m-phase HfO2(010) film between TiN(001) contacts with 3.7 added oxygen atoms per square nanometer, Hf atom (bonded to 5 O at 1.94 to 2.14 Å; 2.0 Å from the defect's centre; 3.2 Å into the monoclinic HfO2(010) from the electrode's outer plane) at an O vacancy (2.0 Å into the monoclinic HfO2(010) from the electrode's outer plane) in a stack by r2SCAN ΔSCF (remark: atoms' shifts narrowly missed their lab check; one small model of the interface; includes a wider rearrangement of the stack; atoms move off their sites; the defect has rebonded away from its first site; the shift's zero is unsure by a few tenths of an eV; the frozen core made Hf's shifts 21% too large in test molecules) → ΔE_B(Hf 4f) with respect to the mean E_B 3 to 5.5 Å from the metal in monoclinic HfO2(010) without the defect -0.19 eV
baddeleyite-type HfO2, H–O defect pair (H_i–O_i), charge +1, on the O site with 3 Hf at 2.04 to 2.14 Å, atom: Hf with 8 O at 2.05 to 2.30 Å, 2.1 Å from the defect by HSE06 ΔSCF on r2SCAN geometries (remark: such values missed their lab check, which had only other elements; the frozen core may make Hf's shifts 10 to 20% too large) → E_B(Hf 4f) − E_B(Hf 4f, perfect crystal) 0.46 eV
amorphous HfO2 on an amorphous Al2O3 substrate, Hf atom (bonded to 6 O at 1.99 to 2.25 Å; 5.1 Å into the amorphous HfO2 from the interface) in a stack by HSE06 ΔSCF (remark: atoms' shifts narrowly missed their lab check; one small model of the interface; the frozen core made Hf's shifts 21% too large in test molecules) → hafnium 4f binding energy minus its average over the interior of the amorphous HfO2 layer 0.22 eV
m-phase HfO2(001) on an amorphous SiO2 layer, Hf atom (bonded to 2 H at 2.02 Å and 6 O at 2.10 to 2.40 Å; bonded to the added H; 1.4 Å into the monoclinic HfO2 from the interface) at an O vacancy with added 2 H (charge 0; 1.2 Å into the monoclinic HfO2 from the interface) in a stack by PBEsol ΔSCF on HSE06 geometries (remark: atoms' shifts narrowly missed their lab check; one small model of the interface; the frozen core made Hf's shifts 21% too large in test molecules) → Hf 4f binding energy shift with respect to the average peak position within the monoclinic HfO2 without the defect 0.51 eV, initial-state component of the Hf 4f CLS vs. the mean line in the interior of pristine m-HfO2 0.66 eV, screening part of the Hf 4f XPS chemical shift, measured from the mean line position within the monoclinic HfO2 with the defect absent -0.15 eV
alpha-quartz SiO2, Hf–vacancy defect pair (Hf_Si–Vac_Si), charge 0, atom: Hf with 6 O at 1.89 to 2.77 Å, part of the defect by HSE06 ΔSCF on r2SCAN geometries (remark: such values missed their lab check, which had only other elements; the frozen core may make Hf's shifts 10 to 20% too large) → Hf 4f XPS chemical shift vs. Hf on the Si site (q = 0) 0.51 eV
amorphous HfO2 on an amorphous In3GaZn2O8 substrate, Hf atom (bonded to 6 O at 1.97 to 2.24 Å; 2.5 Å from the defect's centre; 0.6 Å into the amorphous HfO2 from the interface) at an O vacancy (charge +2; 1.6 Å into the amorphous In3GaZn2O8 from the interface) in a stack by PBEsol ΔSCF on HSE06 geometries (remark: atoms' shifts narrowly missed their lab check; one small model of the interface; includes a wider rearrangement of the stack; the frozen core made Hf's shifts 21% too large in test molecules) → Hf 4f BE shift (reference: mean peak position inside the amorphous HfO2, defect absent) 0.50 eV, Hf 4f initial-state shift with respect to the average binding energy in the interior of the amorphous HfO2 without the defect 0.50 eV, final-state shift ΔE_FS(Hf 4f) vs. the mean line inside a-HfO2 without the defect 0.00 eV
HfO2 on (0001)-oriented GaN, Hf atom (bonded to 5 O at 2.01 to 2.28 Å and 1 N at 2.25 Å; 1.1 Å into the amorphous HfO2 from the interface at the N face (000-1) of GaN) in a stack by r2SCAN ΔSCF on HSE06 geometries (remark: atoms' shifts narrowly missed their lab check; one small model of the interface; the frozen core made Hf's shifts 21% too large in test molecules) → hafnium 4f binding energy minus its average over the interior of the amorphous HfO2 layer -0.20 eV
HfZrO4 [Pc], vacancy of Hf next to interstitial H, polar orthorhombic phase, Hf and Zr in alternate (001) planes, charge -1, atom: Hf with 6 O at 2.00 to 2.24 Å, 3.8 Å from the defect by HSE06 ΔSCF on r2SCAN geometries (remark: such values missed their lab check, which had only other elements; the frozen core may make Hf's shifts 10 to 20% too large) → E_B(Hf 4f) − E_B(Hf 4f, perfect crystal) 0.00 eV
orthorhombic Hf0.5Zr0.5O2 between TiN(111) electrodes with 5.6 more O per nm², Hf atom (bonded to 1 H at 1.95 Å and 5 O at 2.04 to 2.17 Å; bonded to the added H; 3.0 Å into the orthorhombic Hf0.5Zr0.5O2 from the electrode's outer plane that the polarization points towards) at interstitial H (2.5 Å into the orthorhombic Hf0.5Zr0.5O2 from the electrode's outer plane that the polarization points towards) in a stack by LAK ΔSCF on r2SCAN geometries (remark: atoms' shifts narrowly missed their lab check; one small model of the interface; the oxide has a head-to-head domain wall; without the defect, a final state screened by an electron from the metal, up to 1 eV under the poorly screened one; a final state screened by an electron from the metal, up to 1 eV under the poorly screened one; the frozen core made Hf's shifts 21% too large in test molecules) → Hf 4f BE shift vs. the same atom without the defect -0.14 eV
amorphous HfO2 on an amorphous InGaZn4O7 substrate, Hf atom (bonded to 5 O at 2.00 to 2.29 Å and 1 F at 2.12 Å; bonded to the added F; 0.4 Å into the amorphous HfO2 from the interface) at an O vacancy with added F (charge +1; 0.3 Å into the amorphous InGaZn4O7 from the interface) in a stack by PBEsol ΔSCF on HSE06 geometries (remark: atoms' shifts narrowly missed their lab check; one small model of the interface; the frozen core made Hf's shifts 21% too large in test molecules) → Hf 4f BE shift (reference: mean peak position inside the amorphous HfO2, defect absent) 0.44 eV, Hf 4f initial-state shift with respect to the average binding energy in the interior of the amorphous HfO2 without the defect 0.41 eV, final-state shift ΔE_FS(Hf 4f) vs. the mean line inside a-HfO2 without the defect 0.03 eV
Ru(0001)/amorphous HfO2/Ru(0001) stack, Hf atom (bonded to 6 O at 2.01 to 2.36 Å and 1 Ru at 2.86 Å; 2.7 Å into the amorphous HfO2 from the electrode's outer plane) in a stack by PBEsol ΔSCF on r2SCAN geometries (remark: atoms' shifts narrowly missed their lab check; one small model of the interface; the stack has a lower, rebuilt form; the shift's zero is unsure by a few tenths of an eV; the frozen core made Hf's shifts 21% too large in test molecules) → ΔE_B(Hf 4f) relative to the a-HfO2 average taken 3–5.5 Å from the metal electrode -0.30 eV, initial-state part of the Hf 4f XPS chemical shift, measured from the mean peak position 3–5.5 Å away from the metal in the amorphous HfO2 0.05 eV, core-hole screening contribution to the Hf 4f shift with respect to the average line in the amorphous HfO2 between 3 and 5.5 Å from the metal -0.35 eV
HfO2/Ge(001) interface, Hf atom (bonded to 8 O at 2.10 to 2.38 Å; 5.0 Å into the amorphous HfO2 from the interface) in a stack by r2SCAN ΔSCF on HSE06 geometries (remark: atoms' shifts narrowly missed their lab check; one small model of the interface; the frozen core made Hf's shifts 21% too large in test molecules) → hafnium 4f binding energy minus its average over the interior of the amorphous HfO2 layer 0.36 eV